Simulation summary

Interstitial Nb in diamond cubic silicon (charge 0, spin 1/2, about C3v symmetry, nucleus: Si with 4 Si at 2.36 Å, 5.93 Å from the atom with the most spin, mean of 3 alike) was studied in HSE06 (remark: sensitive to the k-mesh; the isotropic part lacks core polarization), where its eigenvalue of A(²⁹Si) closest to zero equals -9.65 MHz, its ²⁹Si principal hyperfine coupling constant (intermediate in magnitude) equals -9.70 MHz and its silicon-29 hyperfine interaction along the principal axis of strongest coupling equals -11.7 MHz.
Ga replacing Si in β-silicon nitride (space group P63/m, no. 176) (charge 0, spin 1/2, about Cs symmetry, nucleus: Si with 4 N at 1.69 to 1.75 Å, 4.45 Å from the atom with the most spin, mean of 2 alike) was studied in HSE06 (remark: the isotropic part lacks core polarization), where its eigenvalue of A(²⁹Si) closest to zero equals 1.02 MHz, its ²⁹Si principal hyperfine coupling constant (intermediate in magnitude) equals 1.34 MHz and its silicon-29 hyperfine interaction along the principal axis of strongest coupling equals 1.47 MHz.
Mn replacing Si in 4H-silicon carbide (4H polytype, charge 0, spin 3/2, on the hexagonal site of Si, about C3v symmetry, nucleus: Si with 4 C at 1.85 to 1.89 Å, 3.09 Å from the atom with the most spin, mean of 3 alike) was studied in HSE06 (remark: may be spin-contaminated; the isotropic part lacks core polarization), where its eigenvalue of A(²⁹Si) closest to zero equals -2.35 MHz, its ²⁹Si principal hyperfine coupling constant (intermediate in magnitude) equals -2.73 MHz and its silicon-29 hyperfine interaction along the principal axis of strongest coupling equals -4.12 MHz.
Within HSE06, C on Si's site next to C on Si's site in α-quartz SiO2 (space group P3221) (charge +1, spin 1/2, about C1 symmetry, nucleus: Si with 4 O at 1.61 Å, 4.11 Å from the atom with the most spin) (remark: the isotropic part lacks core polarization) is found to have an eigenvalue of A(²⁹Si) closest to zero of -1.41 MHz, a ²⁹Si principal hyperfine coupling constant (intermediate in magnitude) of -1.47 MHz and a silicon-29 hyperfine interaction along the principal axis of strongest coupling of -2.82 MHz.